DFT results

Compound, System, experiment, Functional, Remark, Static dielectric constant
α-SnBaP2O8, -, -, DFT-r2SCAN, -, 9.8
ZnTe, "uniaxial strain ∥ [001]: +1.6%, transverse dimensions constant", "unstrained ZnTe (zincblende, F-43m): static permittivity = 10.3", DFT-PBE, doubtful, 12.4